DFT results

With HISS, we obtain for a (010) slab of Mg3In2Ga (about 14 Å thick ({110} on the underlying tetragonal axes), with Ge for the outermost Ga) (remark: doubtful) a density of states within about 0.2 eV of the Fermi level of 0.313 states/eV per atom.
Calculations on Ni8P (#139) with HSE12s (remark: doubtful: the run may have ended in a false, metastable or unconverged electronic or spin state) yield a density of states within about 0.2 eV of the Fermi level of 0.249 states/eV per atom, a spin polarisation near the Fermi level of -0.01 % and a largest spin moment on one atom of 0.874 μB.
Calculations on a (110) film of TaMn (about 13 Å thick, with Co for the outermost Mn) with HSE12 yield a density of states within about 0.2 eV of the Fermi level of 0.203 states/eV per atom.
Calculations on the (110) surface of Co2PtPd (P4/mmm) (9.3 Å film) with PBEsol yield a density of states within about 0.2 eV of the Fermi level of 1.430 states/eV per atom, a spin polarisation near the Fermi level of -75.42 % and a largest spin moment on one atom of 2.077 μB.
Calculations on the ZrTaSi(100) surface (#129) (9.5 Å film) with r2SCAN+SOC yield a density of states within about 0.2 eV of the Fermi level of 0.815 states/eV per atom.
Calculations on the Mg3Ir2Ag(110) surface (#123) (4.5 Å film) with HSE06 (remark: doubtful) yield a density of states within about 0.2 eV of the Fermi level of 0.446 states/eV per atom.
Calculations on the (0001) surface of Fe6ZrGe4 (R-3m) (19.7 Å film) with r2SCAN+rVV10 (remark: not the ground state) yield a density of states within about 0.2 eV of the Fermi level of 0.458 states/eV per atom, a spin polarisation near the Fermi level of -24.16 % and a largest spin moment on one atom of 2.939 μB.
Calculations on the CoNi5(110) surface (#123) (6.9 Å film) with HSE06 (remark: doubtful: the run may have ended in a false, metastable or unconverged electronic or spin state) yield a density of states within about 0.2 eV of the Fermi level of 0.173 states/eV per atom, a spin polarisation near the Fermi level of -4.58 % and a largest spin moment on one atom of 2.251 μB.
With LDA, we obtain for the HfZr2Rh3(001) surface (#71) (14.9 Å film) a density of states within about 0.2 eV of the Fermi level of 0.565 states/eV per atom.
Calculations on the (11-20) surface of Co3PtNi2 (P3m1) (7.7 Å film) with HSEsol (remark: doubtful: the run may have ended in a false, metastable or unconverged electronic or spin state) yield a density of states within about 0.2 eV of the Fermi level of 0.223 states/eV per atom and a spin polarisation near the Fermi level of 12.25 %.
Calculations on AgNiS2 (P63/mmc) with HSE06 yield a density of states within about 0.2 eV of the Fermi level of 0.550 states/eV per atom.
Calculations on the Zr3Fe2Au(101) surface (#123) (11.8 Å film) with PBEsol (remark: doubtful) yield a density of states within about 0.2 eV of the Fermi level of 1.001 states/eV per atom.
With HSE06, we obtain for the NiGeP3(010) surface (#9) (5.3 Å film) a density of states within about 0.2 eV of the Fermi level of 0.402 states/eV per atom.
With PBEsol, we obtain for the Sc4RhCu2Ga(10-10) surface (#166) (5.3 Å film) a density of states within about 0.2 eV of the Fermi level of 0.804 states/eV per atom.
With LDA, we obtain for a (110) slab of CuAl5 (about 9 Å thick ({111} on the underlying cubic axes)) (remark: doubtful) a density of states within about 0.2 eV of the Fermi level of 0.438 states/eV per atom.
With r²SCAN, we obtain for SrRh2Bi2 (P21/m) a density of states within about 0.2 eV of the Fermi level of 0.584 states/eV per atom.
Calculations on the MgV5Ru6(001) surface (#71) (18.9 Å film) with HSE06 yield a density of states within about 0.2 eV of the Fermi level of 0.627 states/eV per atom.
Calculations on the (110) surface of Nb4Ru5Co (C2/m) (11.9 Å film) with optPBE-vdW yield a density of states within about 0.2 eV of the Fermi level of 0.832 states/eV per atom.
Calculations on the ScCoTiSi2(010) surface (#12) (5.8 Å film) with HSE06 yield a density of states within about 0.2 eV of the Fermi level of 0.385 states/eV per atom.
With HSE06, we obtain for the YScIr(001) surface (#62) (4.3 Å film) a density of states within about 0.2 eV of the Fermi level of 0.578 states/eV per atom.
Calculations on the Ti2Ta2Ru3Cu(11-20) surface (#160) (10.9 Å film) with r²SCAN yield a density of states within about 0.2 eV of the Fermi level of 0.549 states/eV per atom.
Calculations on an isolated sheet of WSeTe (#12) (2 layers) with vdW-DF yield a density of states within about 0.2 eV of the Fermi level of 0.263 states/eV per atom.
With r²SCAN, we obtain for the (001) surface of NbAu4 (I4/mmm) (10.2 Å film) a density of states within about 0.2 eV of the Fermi level of 0.438 states/eV per atom.
With HSE06, we obtain for the BaZnBiSb(100) surface (#139) (11.3 Å film) a density of states within about 0.2 eV of the Fermi level of 0.310 states/eV per atom.